First-principles data

Compound, Symmetry, Case, Functional, Remark, Result
reaction Pt(MeCp)(CH3)3(g) + SiH2Cl2(g) → PtSi(s) + cyclo[C(CH2)CHCHCHCH](g) + 3/2 C2H4(g) + 2 H2(g) + 2 HCl(g), -, -, RPBE//rev-vdW-DF2, "this method missed its lab check, putting depositions too far uphill", "electronic energy change of the reaction, ΔE 1.47 eV; thermodynamic driving force as ΔG of reaction at 200 °C, each gas at 1 bar -1.75 eV; thermodynamic driving force as ΔG of reaction at 300 °C, each gas at 1 bar -2.31 eV; thermodynamic driving force as ΔG of reaction at 400 °C, each gas at 1 bar -2.87 eV"
gallium(III) arsenide, F-43m, "S substituting for As at the (111) coherent twin boundary, rotational twin, defect charge q = +1", PBEsol on rescaled r²SCAN geometries (VASP), not checked against measurements; uncertain by about 0.005 eV from the potential step across the fault, "dopant segregation energy at the site closest to the fault plane, taken from the side of the polar fault with the lower dopant energy, negative values meaning segregation is favored -0.022 eV"
"TiN(111), with a full layer of NH in the places of the next N", -, "reaction N-H* + RuO4 → N* and (RuO4·H)*, 0.93 nm² cell", rev-vdW-DF2//r²SCAN+rVV10, not checked against measurements, "ΔE, separated reactants → adsorbed products -2.04 eV"
Y-substituted polar orthorhombic Hf₀.₅Zr₀.₅O₂ with Y on 6.25% of cation sites and 1.56% of the O sites vacant to compensate it, -, "fully relaxed, one Hf₁₅Zr₁₅Y₂O₆₃ SQS, uniform switching through the tetragonal P4_2/nmc structure", LDA, the same calculation in r2SCAN+rVV10 missed its lab check; real films switch at far lower fields, "homogeneous-switching coercive field from the path's steepest slope, forward 9.5 MV/cm; backward-switching intrinsic Ec, from the steepest gradient of the energy–polarization path 8.0 MV/cm"
3C-silicon carbide, -, "platinum substituting for carbon, defect charge +2, concentration 1e20 cm⁻³, carrier-phonon scattering not included", PBEsol (partly with r²SCAN force constants) + T-matrix and Boltzmann transport, "the same calculation in r2SCAN missed its lab check on dopants that give free carriers; the defect's scattering is probably a little low; from a small supercell, whose images affect the defect strongly", drop in κ_lat at T = 300 K 67 %; Δ(1/κ) at 300 K 4.2 m K/kW
"Ca and Si co-doped wurtzite AlN (8.33% and 8.33% of cation sites, respectively)", -, "(0001) film with εxx = εyy = -2% in the film plane, one Al₄₀Ca₄Si₄N₄₈ SQS supercell, all dipoles reversed together via the layered hexagonal structure", HSE06 on r²SCAN+rVV10 geometries, not checked against measurements, polarization switching barrier 625.9 meV per formula unit
TaNCl₄ on N-terminated ε-TaN(10-11), -, -, rev-vdW-DF2, "this method missed its lab check; some starts fell apart, so it may be short-lived", "formation energy (reference phases: Ta(s), HCl(g), NH₃(g), H₂(g)) -7.15 eV"
"bare (010) surface of NiSi (space group Pnma, b < a and b < c)", -, "Si atom (in SiH2; bonded to 2 H, and to 2 Si of the surface) of reacted SiH2I2 (split into SiH2 (on Ni and Si), I (on Ni) and I (on Si)), adsorption density 0.89 nm⁻²", r²SCAN on r²SCAN+rVV10 geometries, "the thin slab distorts; the surface is metastable, as it has a lower form; other products may be lower", "Q_Bader of Si (ground state) 1.17 e; net Bader charge of the core-ionized silicon atom, core-hole charge included 0.00 e; ΔN_Bader of the adsorbate (core-hole state minus ground state, overestimates charge transfer) 1.51"
reaction Ir(EtCp)(chd)* → Ir(cyclo[C(CHCH3)CHCHCHCH])(chd)* + H* on Ir(211), -, "chd: 1,3-cyclohexadiene", optB88-vdW//rev-vdW-DF2, the same calculation in rev-vdW-DF2 missed its lab check; the saddle is mainly another motion than the bond's breaking, reaction barrier measured from the adsorbed reactant 0.37 eV; energy of the activated complex relative to the reactant in the gas phase -4.47 eV
atomic Cl adsorbed on Si-terminated hexagonal MoSi2(10-11), -, -, RPBE//rev-vdW-DF2, the same calculation in rev-vdW-DF2 missed its lab check on binding energies, Gibbs adsorption energy within the harmonic approximation at 200 °C and 10 Pa -2.01 eV; Gibbs adsorption energy within the harmonic approximation at 300 °C and 10 Pa -1.80 eV; Gibbs adsorption energy within the harmonic approximation at 400 °C and 10 Pa -1.59 eV
β-silicon nitride, -, "aluminum interstitial, optimal growth conditions for doping, Al at -1.02 eV on a chemical-potential scale where the pure element is 0", r²SCAN with HSE06 band edges, a lower state may be missing; an unsure finite-size correction; not checked against measurements, formation energy in the +3 charge state with the Fermi level at the valence band maximum -0.78 eV; formation energy in the -4 charge state with the Fermi level at the valence band maximum 25.21 eV; formation energy in the -5 charge state with the Fermi level at the valence band maximum 30.76 eV
Si_2O≡Si dangling bond near the interface in Si(001)/SiO₂/HfO₂, -, "0.5 Å into the Si from interface 4, the lower (001) face of Si against SiO2, total charge 0, reaction: Si-H + HCl → Si-Cl + H2", r2SCAN, one path at one site in one model; not checked against measurements, "energy barrier from the initial state to the transition state 0.95 eV; back-reaction barrier, Eb,rev 1.26 eV; reaction energy -0.31 eV"